Crystal & System & Theory & Remark & log10 of the net turnover frequency in s⁻¹ at 150 °C, neglecting competing reactions & log10 of the net turnover frequency in s⁻¹ at 250 °C, neglecting competing reactions & log10 of the net turnover frequency in s⁻¹ at 350 °C, neglecting competing reactions & log10 of the net turnover frequency in s⁻¹ at 450 °C, neglecting competing reactions \\
\hline
α-cristobalite SiO$_{2}$(101) slab terminated with NH$_{2}$ at 4.9 groups/nm² & reaction N-H* + MoCl5 → N-MoCl4* + HCl, 1.63 nm² cell, gas at 10 Pa & transition-state theory on HSE06-D3(BJ)//r²SCAN+rVV10 & r2SCAN+rVV10 missed its lab check on sticking probabilities; the adsorbed by-product has given its proton to another atom; the slab has a lower form; the surface is metastable, as it has a lower form & 4.2 & 4.1 & 4.1 & 4.1 \\